Simulation summary

hydroxylated (0001) surface of α-Al2O3 with a bridging OH density of 15.3 nm⁻², reaction O-H* + AlMe3 → O-AlMe2* + CH4 (first ligand exchange), surface supercell of 1.37 nm²; RPBE//r²SCAN+rVV10 (remark: not checked against measurements); adsorption energy before reaction (negative if bound) -0.39 eV; reaction energy from separated reactants to separated products -1.59 eV; energy of the adsorbed products relative to the separated reactants, before desorption -1.47 eV; E_des of the gaseous product -0.12 eV
otherwise H-covered Si(001)-2×1, reaction Ge2H6(g) → GeH3* + GeH3* (dissociative adsorption; GeH3 goes to the Si atom and GeH3 to the P atom) at the two atoms of one dimer (bare Si and bare P), 2.36 nm² cell; HSE06-D3(BJ)//r²SCAN+rVV10 (remark: not checked against measurements); adsorption energy before reaction (negative if bound) -0.63 eV
clean (11-20) surface of GaN, reaction SiH2Cl2(g) → SiH2Cl* + Cl* (dissociative adsorption; SiH2Cl goes to the N atom and Cl to the Ga atom) at two bonded surface atoms (bare Ga and bare N), simulation cell of area 1.14 nm²; HSE06-D3(BJ)//r²SCAN+rVV10 (remark: not checked against measurements); reactant adsorption energy (negative if bound) -1.33 eV; E(product) − E(separated reactants) -2.69 eV
(2×1) phase of H-covered Si(001), reaction PH3(g) + H* → PH2* + H2(g) (exchange with a surface group; the two bonds swap partners) at a surface Ge atom next to Ge, surface supercell of 2.36 nm²; ωB97M-V//r²SCAN+rVV10 with a CCSD(T) cluster correction (remark: not checked against measurements); adsorption energy before reaction (negative if bound) -0.27 eV; reaction energy from separated reactants to separated products -0.29 eV; energy of the adsorbed products relative to the separated reactants, before desorption -0.33 eV; E_des of the gaseous product 0.05 eV
4H-SiC(0001) with one OH bonded to every surface silicon atom, etch step (*C)3Si(OH) + HF(g) → (*C)2SiF(OH) + *CH (HF breaking the Si-C back bond), in-plane cell area of 0.98 nm²; HSE06-D3(BJ)//r²SCAN+rVV10 (remark: not checked against measurements; on the hexagonally stacked one of this polytype's two terraces); reactant adsorption energy (negative if bound) -0.48 eV; energy change on forming the product from the separated reactants 1.56 eV
hydroxylated monoclinic HfO2(-111), with 2.3 terminal OH and 2.3 bridging OH per nm², reaction O-H* + Mo(NtBu)2(NMe2)2 → O-Mo(NtBu)2(NMe2)* + HNMe2 (first ligand exchange), 1.31 nm² cell; ωB97M-V//r²SCAN+rVV10 (remark: not checked against measurements); adsorption energy before reaction (negative if bound) -2.45 eV; reaction energy from separated reactants to separated products -1.56 eV; reaction energy from separated reactants to separated products, best site found -2.83 eV; energy of the adsorbed products relative to the separated reactants, before desorption -2.62 eV; E_des of the gaseous product 1.05 eV
clean Si0.75Ge0.25(001)-2×1, strained to the lattice of Si (−1.0%), reaction SiH2Cl2(g) → SiHCl2* + H* (dissociative adsorption) at the two atoms of one dimer (bare Si and bare Si), 2.36 nm² cell; r²SCAN+rVV10 (remark: not checked against measurements; one random arrangement of the alloy); adsorption energy before reaction (negative if bound) -0.41 eV; E(product) − E(separated reactants) -2.41 eV
Si(100)-(2×1), with one Cl on each dimer atom, etch step (*Si)SiCl3 + Cl(g) → *Si• + SiCl4(g) (Cl• breaking the last Si-Si back bond; once the site has reacted with 2 Cl2), 1.18 nm² cell; r²SCAN+rVV10 (remark: not checked against measurements; includes the strain of a crowded layer; without the halogen atom's spin-orbit coupling); adsorption energy before reaction (negative if bound) -0.38 eV; reaction energy from the separated reactants to the separated products -4.49 eV
pristine Ru(0001) surface, reaction WCl5 → WCl4* + Cl* (dissociative adsorption), surface supercell of 1.01 nm²; RPBE//r²SCAN+rVV10 (remark: not checked against measurements); adsorption energy before reaction (negative if bound) -2.45 eV; E_rxn at the most stable site found (product vs. separated reactants) -3.07 eV
hydroxylated MgO(111) at a bridging OH density of 13.1 nm⁻², reaction O-H* + MgCp2 → O-Mg(C5H5)* + CpH (first ligand exchange), surface supercell of 0.91 nm²; HSE06-D3(BJ)//r²SCAN+rVV10 (remark: not checked against measurements); adsorption energy before reaction (negative if bound) -1.96 eV; reaction energy from separated reactants to separated products -1.07 eV; energy of the adsorbed products relative to the separated reactants, before desorption -1.52 eV; E_des of the gaseous product 0.45 eV
hydroxylated β-Ga2O3(010), with 5.8 terminal OH and 5.8 bridging OH per nm², reaction O-ZnEt* + H2O → O-Zn(OH)* + C2H6 (co-reactant's ligand exchange; following O-H* + ZnEt2 → O-ZnEt* + C2H6; the grafted Zn is bonded to one O and two OH of the surface), 1.37 nm² cell; RPBE//r²SCAN+rVV10 (remark: not checked against measurements); adsorption energy before reaction (negative if bound) -0.09 eV; reaction energy from separated reactants to separated products -0.95 eV; reaction energy from separated reactants to separated products, best site found -1.10 eV; energy of the adsorbed products relative to the separated reactants, before desorption -0.65 eV; E_des of the gaseous product -0.30 eV
β-phase Si3N4(0001) with surface group densities of 6.0 nm⁻² (NH2) and 6.0 nm⁻² (NH), reaction N-Ta(NtBu)(NEt2)2* + NH3 → N-Ta(NtBu)(NH2)(NEt2)* + HNEt2 (co-reactant's ligand exchange; following N-H* + Ta(NtBu)(NEt2)3 → N-Ta(NtBu)(NEt2)2* + HNEt2; the grafted Ta is bonded to one NH of the surface), surface supercell of 1.50 nm²; ωB97M-V//r²SCAN+rVV10 (remark: not checked against measurements); adsorption energy before reaction (negative if bound) -0.54 eV; reaction energy from separated reactants to separated products 0.22 eV; reaction energy from separated reactants to separated products, best site found 0.16 eV; energy of the adsorbed products relative to the separated reactants, before desorption 0.06 eV; E_des of the gaseous product 0.16 eV
clean Ge0.875Sn0.125(001)-(2×1) strained to Ge (−1.9%), reaction AsH3(g) → AsH2* + H* (dissociative adsorption) at the two atoms of one dimer (bare Ge and bare Ge), surface supercell of 2.56 nm²; RPBE//r²SCAN+rVV10 (remark: not checked against measurements; one random arrangement of the alloy); adsorption energy before reaction (negative if bound) -0.19 eV; E(product) − E(separated reactants) -0.99 eV
bare Al0.5Ga0.5As(110) surface, reaction PH3(g) → PH2* + H* (dissociative adsorption; PH2 goes to the Ga atom and H to the As atom) at two bonded surface atoms (bare Ga and bare As), surface supercell of 1.36 nm²; rev-vdW-DF2//r²SCAN+rVV10 (remark: not checked against measurements; one random arrangement of the alloy); adsorption energy before reaction (negative if bound) -0.68 eV; E(product) − E(separated reactants) -0.39 eV
clean Ge(001)-2×1, reaction GaCl3(g) → GaCl2* + Cl* (dissociative adsorption; the two halves go to opposite ends of two neighbouring dimers) at whichever two nearby dimer atoms give the lowest path (bare Ge and bare Ge), 2.56 nm² cell; rev-vdW-DF2//r²SCAN+rVV10 (remark: not checked against measurements); adsorption energy before reaction (negative if bound) -1.98 eV; E_rxn at the most stable site found (product vs. separated reactants) -1.68 eV
α-cristobalite SiO2(101) with a single-silanol density of 4.9 × 10^14 cm⁻², etch step (*O)2(*S)SiF + HCl(g) → (*O)(*S)SiClF + *OH (HCl breaking the Si-O back bond; S in place of one of the site's O neighbours), cell area 1.63 nm²; ωB97M-V//r²SCAN+rVV10 (remark: not checked against measurements); adsorption energy before reaction (negative if bound) -0.27 eV; energy of the product relative to the separated reactants 0.79 eV; reaction energy ΔE = E(product) − E(separated reactants), most favorable site found 0.24 eV
clean Si(001)-(2×1) with one Ga substituted at the closest like top-layer site that is not bonded to the reaction site, reaction BH3(g) → BH2* + H* (dissociative adsorption) at the two atoms of one dimer (bare Si and bare Si), surface supercell of 2.36 nm²; RPBE//r²SCAN+rVV10 (remark: not checked against measurements); adsorption energy before reaction (negative if bound) -1.65 eV; E(product) − E(separated reactants) -1.62 eV
H-terminated AlN(0001)-(2×2) with N adatoms, reaction SiH4(g) + H* → SiH3* + H2(g) (exchange with a surface group; the molecule's H atom bonds to the surface group's H atom, and the rest of the molecule stays on the surface) at a surface N adatom, surface supercell of 1.00 nm²; rev-vdW-DF2//r²SCAN+rVV10 (remark: not checked against measurements); adsorption energy before reaction (negative if bound) -0.23 eV
α-AlF3(01-12), five-coordinated site, ligand transfer F* + GaCl3 → Cl* + GaFCl2, which hands Cl to a top Al atom (originally bonded to 5 F), cell area 1.92 nm²; HSE06-D3(BJ)//r²SCAN+rVV10 (remark: not checked against measurements); adsorption energy before reaction (negative if bound) -1.71 eV
bare c(4×4)β-reconstructed GaAs(001) surface, reaction Ga(CH3)3(g) → Ga(CH3)2* + CH3* (dissociative adsorption) at the two atoms of one dimer (bare As and bare As), dimer in the middle position of its block, in-plane cell area 1.28 nm²; RPBE//r²SCAN+rVV10 (remark: not checked against measurements); adsorption energy before reaction (negative if bound) 0.21 eV; E(product) − E(separated reactants) 0.13 eV
hydroxylated monoclinic ZrO2(-111), with 4.5 bridging OH per nm², reaction O-H* + MoO2Cl2 → O-MoO2Cl* + HCl (first ligand exchange), 1.33 nm² cell; HSE06-D3(BJ)//r²SCAN+rVV10 (remark: not checked against measurements); adsorption energy before reaction (negative if bound) -2.81 eV; reaction energy from separated reactants to separated products -2.13 eV; energy of the adsorbed products relative to the separated reactants, before desorption -2.55 eV; E_des of the gaseous product 0.43 eV
unmodified (001) face of monoclinic-phase WO3, ligand transfer O* + SOCl2 → O-SOCl* + Cl*, which hands Cl to a top W atom (originally bonded to 5 O), cell area 1.08 nm²; r²SCAN+rVV10 (remark: not checked against measurements); adsorption energy before reaction (negative if bound) -0.89 eV; reaction energy ΔE = E(product) − E(separated reactants), most favorable site found -1.11 eV
clean bixbyite In2O3(111), ligand transfer O* + Hhfac → O-H* + hfac*, which hands hfac to a top In atom (originally bonded to 5 O), cell area 1.78 nm²; HSE06-D3(BJ)//r²SCAN+rVV10 (remark: not checked against measurements); adsorption energy before reaction (negative if bound) -0.93 eV; energy of the product relative to the separated reactants -2.10 eV; reaction energy (from the separated reactants to the product, in the surface's lowest form found) -2.17 eV
adsorbate-free Cu2O(111), reaction SiMe3(NMe2) → SiMe3* + NMe2* (dissociative adsorption), surface supercell of 1.24 nm²; r²SCAN+rVV10 (remark: not checked against measurements; the reference surface relaxed to a lower form); adsorption energy before reaction (negative if bound) -1.68 eV; E(product) − E(separated reactants) -1.27 eV; E_rxn at the most stable site found (product vs. separated reactants) -1.51 eV
a-Si2N2O (1.7 NH2 nm⁻², 3.4 OH nm⁻², 3.4 NH nm⁻²), etch step (*NH)2(*O)Si(OH) + HF(g) → (*NH)(*O)SiF(OH) + *NH2 (HF breaking the Si-N back bond), at the Si atom initially bonded to two O (1.62, 1.66 Å) and two N (1.70, 1.73 Å), 1.73 Å bond cleaved, 1.18 nm² surface cell; HSE06-D3(BJ)//r²SCAN+rVV10 (remark: not checked against measurements; one patch of a glass that a learned potential made; one site of one small amorphous model; the surface is metastable, as it has a lower form); reactant adsorption energy (negative if bound) -0.82 eV; reaction energy E_rxn of product formation at the best site located, referenced to infinitely separated reactants -1.10 eV